{"compound": "ordered zinc-blende In0.5Ga0.5As", "system": "migration of the Ar interstitial, neutral charge state", "method": "HSE06", "remark": "In r2SCAN, at the highest saddle, a mostly filled level lies 0.19 eV above the host's conduction edge, so with that method's gap the defect may not hold this charge there", "migration barrier in the (0 0 1) plane [eV]": 0.87}
{"compound": "rutile germanium(IV) oxide", "system": "migration of the Ga interstitial, 3+ charge state", "method": "HSE06", "E_mig along [0 0 1] [eV]": 0.42}
{"compound": "ZrSiO4", "system": "Ni migration by the interstitial mechanism, zircon-type, charge +2, unpaired electrons: 2", "method": "HSE06", "remark": "this method missed its lab check", "migration energy Em parallel to [0 0 1] [eV]": 0.75}
{"compound": "InP", "space_group": "F-43m", "system": "V migration by the interstitial mechanism, zinc-blende, charge +2, unpaired electrons: 3", "method": "r2SCAN", "migration barrier for 3D percolation [eV]": 1.02}
{"compound": "ZnTe", "system": "Mg migration by the interstitial mechanism, zinc-blende, charge +2", "method": "RPA+ on HSE06's orbitals", "remark": "this method missed its lab check", "migration energy Em for 3D transport [eV]": 0.58}
{"compound": "zinc-blende gallium(III) antimonide", "system": "migration of the Mn interstitial, 2+ charge state, unpaired electrons: 5", "method": "r2SCAN", "migration barrier for 3D percolation [eV]": 0.41}
{"compound": "rhombohedral yttrium oxide fluoride", "system": "migration of the C interstitial, 2- charge state", "method": "HSE06", "remark": "At the highest saddle the closed shell isn't the lowest electronic state", "migration barrier in the (0 0 1) plane [eV]": 2.50}
{"compound": "wurtzite gallium mononitride", "system": "migration of the P interstitial, 3+ charge state", "method": "CCSD(T) embedded in RPA+", "remark": "this method missed its lab check", "migration barrier in the (0 0 1) plane [eV]": 1.18}
{"compound": "Mg5Ga2", "space_group": "Ibam", "system": "Mg migration by the vacancy mechanism, path: the easiest", "method": "r2SCAN on a learned potential's paths", "migration energy [eV]": 0.47}
{"compound": "Ag1 Al3 As2 Te2", "space_group": "P-4m2", "system": "Ag vacancy hopping, ion charge: 1, path: the easiest", "method": "r2SCAN+rVV10 on a learned potential's paths", "migration energy [eV]": 0.39}
{"compound": "zinc-blende boron monoarsenide", "system": "migration of the Si interstitial, neutral charge state", "method": "r2SCAN", "remark": "this method missed its lab check", "migration energy Em for 3D transport [eV]": 1.89}
{"compound": "garnet Y3Al5O12", "system": "migration of the Zr interstitial, 2+ charge state", "method": "r2SCAN", "remark": "At the highest saddle the closed shell isn't the lowest electronic state; If the spin changes on the way, to 2 unpaired electrons, the barrier in r2SCAN could be as low as 1.94 eV; If the spin changes on the way, to 2 unpaired electrons, the barrier in HSE06 could be as low as 2.12 eV", "migration barrier for 3D percolation [eV]": 2.19}